osmium monosilicide (Pm-3m), silicon-on-osmium-site plus osmium monovacancy pair / DFT-r2SCAN (remark: not checked against measurements; its lowest form is 2 × Os vacancy plus Si interstitial; uses lower magnetic states in which it wasn't relaxed) / E_bind for 2 × Os vacancy and Si interstitial (> 0 is attractive): 5.17 eV
N in place of one Ru atom 4.6 Å below the Ru(10-10) surface, N relaxes off the site / rev-vdW-DF2 / perpendicular height of nitrogen measured from the outermost atoms of the clean surface: -4.58 Å / off-center displacement of N: 1.03 Å / shortest N–Ru distance: 1.94 Å / N Bader charge: -0.81 e / maximum host-atom displacement Δr_max: 0.06 Å
fcc Ir(111)/Ir(111) interface with 3.5 × 10¹⁴ Si atoms/cm² between the two sides, from bottom to top, no twist between close-packed directions, aligned leads / DFT-PBEsol (remark: the same calculation in r2SCAN missed its lab check; an idealized interface; the parted faces rebuild) / W_sep,min: 4.86 J m⁻²
aqueous [Sc(C2H5NO2)(OH)(H2O)4]²⁺ ion, pentagonal bipyramidal, singlet, ligand bound by 2 carboxyl O, protonated at amine N; ligand, in any protonation state: glycinate / B3LYP-D4/C-PCM with no outer waters / maximum harmonic vibrational wavenumber: 3840 cm^-1
gas-phase reaction VOI3 → VOI2 + I / ωB97M-V//PBE0-D3(BJ) (remark: unsure, as CCSD(T) disagrees) / bond-breaking enthalpy at 298 K: 146.4 kJ/mol / Gibbs energy change on reaction at 298 K and 1 bar: 102 kJ/mol / Gibbs energy change on reaction at 500 K and 1 bar: 71 kJ/mol / Gibbs energy change on reaction at 700 K and 1 bar: 41 kJ/mol
alpha-Al2O3 (R-3c), C on Al's site next to Ga on Al's site, charge +1 / DFT-r2SCAN / net Bader charge of one oxygen atom located 2.7 Å from the center of the defect, for the higher-valued of 2 kinds of site there: -1.39 e / O Bader charge (one atom, 2.8 Å from the defect center): -1.61 e / Al Bader charge (one atom, 2.9 Å from the defect center): 2.52 e / Al Bader charge (one atom, 3.0 Å from the defect center): 2.52 e / O Bader charge (one atom, 3.1 Å from the defect center): -1.68 e / O Bader charge (one atom, 3.2 Å from the defect center): -1.65 e
MoP (P-6m2), free-standing 0.84 nm thick (10-10) film, 6 atomic layers, unlike faces with the top one P-terminated, with 9.7 N atoms/nm² adsorbed in an ordered layer on the top face, 300 K, current along [0001] / RPBE on rescaled r²SCAN geometries (remark: not checked against measurements) / Sharvin conductance per width GSh/W at a Fermi-level offset of -0.2 eV: 6.80 G₀/nm / Sharvin conductance per width GSh/W at a Fermi-level offset of -0.1 eV: 6.26 G₀/nm / Sharvin conductance per width GSh/W at a Fermi-level offset of +0.1 eV: 7.26 G₀/nm / Sharvin conductance per width GSh/W at a Fermi-level offset of +0.2 eV: 7.98 G₀/nm
SiO2 on strain-relaxed Si0.75Ge0.25(001), Si atom (bonded to 3 Si at 2.36 to 2.37 Å and 1 Ge at 2.39 Å; 8.8 Å into the Si0.75Ge0.25 from the interface) in a stack / r²SCAN ΔSCF on HSE06 geometries (remark: atoms' shifts narrowly missed their lab check; one small model of the interface; the alloy is an ordered stand-in; the frozen core made Si's shifts 12% too large in test molecules) / ΔBE(Si 2p) vs. the Si0.75Ge0.25 interior mean: 0.00 eV